crystal; space group; system; functional; result
GaBP2; P-4m2; at 4.5 GPa; PBEsol0; theoretical E_g (direct) 1.991 eV
CdBeSSe; No. 156; -; PBE; harmonic mean of the directional hole effective masses 0.472 m_e
YScGaN3; No. 156; -; LDA; electron effective mass m* 0.34 m_e
ordered Cd0.5Mg0.5S; No. 156; -; PBEsol; "mass density 3.541 g/cm³; mean nearest-neighbour distance 2.465 angstrom; unit-cell edge length a 4.070 angstrom; c lattice constant 6.566 angstrom; Mg-site bond length averaged over the 4 nearest neighbours 2.454 angstrom"